| Formula | Case | Method | Remark | log10 of the net turnover frequency in s⁻¹ at 150 °C, neglecting competing reactions | log10 of the net turnover frequency in s⁻¹ at 250 °C, neglecting competing reactions | log10 of the net turnover frequency in s⁻¹ at 350 °C, neglecting competing reactions | log10 of the net turnover frequency in s⁻¹ at 450 °C, neglecting competing reactions |
|---|---|---|---|---|---|---|---|
| methylated amorphous SiO2 (a model of SiOCH), with 2.8 Si-CH3 and 1.4 OH per nm², carrying the product of O-H* + Mo(NtBu)2(NMe2)2 → O-Mo(NtBu)2(NMe2)* + HNMe2 | reaction Mo(NtBu)2(NMe2)* + H2 → MoH(NtBu)(NHtBu)(NMe2)*, 1.45 nm² cell, gas at 10 Pa | transition-state theory on ωB97M-V//r2SCAN+rVV10 | not checked against measurements; one patch of a glass that a learned potential made; the product can fall back, so it assumes a further step that takes 1 s; the reference surface relaxed to a lower form; the slab may have a lower form; with estimated vibrations | -17.1 | -13.4 | -11.0 | -10.7 |
| amorphous HfO2 with 6.7 OH per nm² | reaction MeSO3H → O3SMe* + H* (by O-H scission; MeSO3H = methanesulfonic acid), 1.19 nm² cell, gas at 10 Pa | transition-state theory on ωB97M-V//r2SCAN+rVV10 | r2SCAN+rVV10 missed its lab check on sticking probabilities; no saddle was found; one patch of a glass that a learned potential made; the product can fall back, so it assumes a further step that takes 1 s | 4.4 | 4.4 | 2.8 | 0.5 |